First-principles data

At the DFT (PBEsol) level, the band of the Si-O stretch of O bonded to Al and Si (mixed with the Al-O stretch of O bonded to Al and Si; one mode per cell) at the reacting site before the step Al-O-H* + HfCl4 → Al-O-HfCl3* + HCl (earlier: AlMe3 monomer binds at O-H and loses Me as CH4, then H2O replaces the grafted group's Me with OH, releasing CH4 (twice)) on (101)-oriented alpha-cristobalite SiO2 with 4.9 Q3 Si-OH surface sites per nm² (A_cell = 1.6 nm²) (remark: such values missed their lab check in r2SCAN+rVV10) shows a harmonic vibrational frequency of 1096 cm⁻¹.